First-principles data

According to r2SCAN meta-GGA, the niobium vanadium nitride Nb<sub>2</sub>V<sub>4</sub>N<sub>3</sub> (space group C2) has a mean density of states in a window of roughly ±0.2 eV centred on E<sub>F</sub> of 0.512 states/eV per atom.

According to r2SCAN meta-GGA, iridium dioxide (space group P4<sub>2</sub>/mnm) has a mean density of states in a window of roughly ±0.2 eV centred on E<sub>F</sub> of 0.479 states/eV per atom.

According to AM05, the W-Au compound WAu<sub>5</sub> (space group Cmmm) has a mean density of states in a window of roughly ±0.2 eV centred on E<sub>F</sub> of 0.791 states/eV per atom.

At the WC level, NiAu2Zn3 (space group P4/mmm) shows a mean density of states in a window of roughly ±0.2 eV centred on E<sub>F</sub> of 0.355 states/eV per atom.

According to r2SCAN+D3(BJ), GaSe (space group P63/mmc) has a mean density of states in a window of roughly ±0.2 eV centred on E<sub>F</sub> of 0.344 states/eV per atom, a ⟨v<sub>F</sub>⟩ of 7.317 10⁵ m/s and a structural energy difference relative to the R-3m form of 347.0 meV atom⁻¹.

At the DFT (PBEsol) level, the Ir-Cd compound Ir<sub>5</sub>Cd (space group P4/mmm) (fixed Pt<sub>5</sub>Cd cell) shows a mean density of states in a window of roughly ±0.2 eV centred on E<sub>F</sub> of 0.991 states/eV per atom.

According to DFT-LDA, the V-Ag-Ga compound VAgGa (space group P4/nmm) has a mean density of states in a window of roughly ±0.2 eV centred on E<sub>F</sub> of 0.449 states/eV per atom.

According to r2SCAN meta-GGA, Pt5IrGe2Si (space group Amm2) has a mean density of states in a window of roughly ±0.2 eV centred on E<sub>F</sub> of 0.268 states/eV per atom.

According to SG4, Ba2N2Cl (space group C2/c) has a mean density of states in a window of roughly ±0.2 eV centred on E<sub>F</sub> of 0.455 states/eV per atom.

At the HSE06 hybrid DFT level, Rb2HgF5 (space group P4/mmm) (on the lattice of Cs2HgF5) shows a mean density of states in a window of roughly ±0.2 eV centred on E<sub>F</sub> of 0.595 states/eV per atom.

At the r2SCAN meta-GGA level, the francium zinc fluoride Fr<sub>2</sub>ZnF<sub>5</sub> (space group P4/mmm) (remark: doubtful: the average over energy may be far from the value at the Fermi level itself, and can even change the other way) shows a mean density of states in a window of roughly ±0.2 eV centred on E<sub>F</sub> of 0.880 states/eV per atom.

At the r2SCAN meta-GGA level, Sr<sub>2</sub>Hg<sub>4</sub>AlInSi<sub>2</sub> (space group C2) shows a mean density of states in a window of roughly ±0.2 eV centred on E<sub>F</sub> of 0.229 states/eV per atom.

According to BEEF-vdW, Cu3P2 (space group P-4m2) has a mean density of states in a window of roughly ±0.2 eV centred on E<sub>F</sub> of 0.417 states/eV per atom.

According to PBEsol+SOC, the gold copper silicide Au<sub>2</sub>CuSi (space group P4/mmm) has a mean density of states in a window of roughly ±0.2 eV centred on E<sub>F</sub> of 0.305 states/eV per atom and a ⟨v<sub>F</sub>⟩ of 8.784 10⁵ m/s.

According to r2SCAN meta-GGA, the Ag-Au-In-Sn compound Ag<sub>3</sub>AuInSn (space group P3m1) has a mean density of states in a window of roughly ±0.2 eV centred on E<sub>F</sub> of 0.331 states/eV per atom, a Drude ħω_p (rms average over x, y and z) of 7.024 eV, an intraband plasma energy for polarisation parallel to the basal plane of 7.274 eV, an ω<sub>p</sub> ∥ c of 6.494 eV, a product of resistivity and electron mean free path, averaged over directions of 11.30 10⁻¹⁶ Ω m² and an ab-plane ρ × λ of 10.71 10⁻¹⁶ Ω m².

At the r2SCAN meta-GGA level, rock-salt ZrC (space group Fm-3m) (+3% biaxial strain in the (110) plane) shows a mean density of states in a window of roughly ±0.2 eV centred on E<sub>F</sub> of 0.135 states/eV per atom, an energy difference ΔE with respect to the unstrained lattice of 35.67 meV atom⁻¹ and a half-trace of the in-plane stress tensor (compression negative) of 13.84 GPa.

According to HSE06 hybrid DFT, TiWAl (space group Fmm2) has a mean density of states in a window of roughly ±0.2 eV centred on E<sub>F</sub> of 0.562 states/eV per atom.

According to optB88-vdW, the lanthanum iridium bismuth oxide LaIrBiO<sub>6</sub> (space group P312) has a mean density of states in a window of roughly ±0.2 eV centred on E<sub>F</sub> of 0.548 states/eV per atom, a spin polarization P close to the Fermi level of -39.95 % and a largest local magnetic moment (spin contribution) of 0.516 μB.

At the r2SCAN meta-GGA level, CdRh2Zn (space group Fm-3m) shows a mean density of states in a window of roughly ±0.2 eV centred on E<sub>F</sub> of 0.673 states/eV per atom.

At the HSE03 level, the Ba-Pt-Li compound BaPt<sub>2</sub>Li<sub>4</sub> (space group I4/mmm) shows a mean density of states in a window of roughly ±0.2 eV centred on E<sub>F</sub> of 0.419 states/eV per atom.

According to DFT (PBEsol), zirconium monoarsenide (space group P6<sub>3</sub>/mmc) (starting prototype: NiAs) has a mean density of states in a window of roughly ±0.2 eV centred on E<sub>F</sub> of 0.605 states/eV per atom, a ⟨v<sub>F</sub>⟩ of 4.199 10⁵ m/s, a Drude ħω_p (rms average over x, y and z) of 3.800 eV, an intraband plasma energy for polarisation parallel to the basal plane of 3.443 eV, an ω<sub>p</sub> ∥ c of 4.430 eV and a product of resistivity and electron mean free path, averaged over directions of 15.27 10⁻¹⁶ Ω m².

At the rev-vdW-DF2 level, MnCoGa (space group I4mm) shows a mean density of states in a window of roughly ±0.2 eV centred on E<sub>F</sub> of 1.020 states/eV per atom, a ⟨v<sub>F</sub>⟩ of 2.237 10⁵ m/s, a spin polarization P close to the Fermi level of -48.36 % and a largest local magnetic moment (spin contribution) of 2.888 μB.

According to DFT (PBEsol), the La-Y-Al compound LaYAl<sub>2</sub> (space group P4/mmm) has a mean density of states in a window of roughly ±0.2 eV centred on E<sub>F</sub> of 0.425 states/eV per atom, a G<sub>Hill</sub> of 35.21 GPa, a VRH Young's modulus of 88.54 GPa, a c<sub>11</sub> of 78.51 GPa, a c<sub>12</sub> of 51.12 GPa and a c<sub>13</sub> of 50.32 GPa.

At the HSE06 hybrid DFT level, the Co-Pt compound CoPt<sub>3</sub> (space group C2/m) (+1.2% biaxial strain parallel to (001)) shows a mean density of states in a window of roughly ±0.2 eV centred on E<sub>F</sub> of 0.472 states/eV per atom, a spin polarization P close to the Fermi level of -39.86 %, a largest local magnetic moment (spin contribution) of 2.482 μB, an energy difference ΔE with respect to the unstrained lattice of 4.164 meV atom⁻¹ and a half-trace of the in-plane stress tensor (compression negative) of 3.763 GPa. When unstrained CoPt3 (L1_2 ordered, Pm-3m) is measured, the ordered moment is 1.64 μB (for Co, bulk, chemically ordered, polarized neutron scattering).